According to PBEsol+D3(BJ), As5 Bi3 in R3m, rhombohedral (remark: doubtful: it includes the strain energy of another functional's geometry) has an alloy formation energy referenced to the R-3m phases of bismuth and arsenic of 15.83 meV per atom.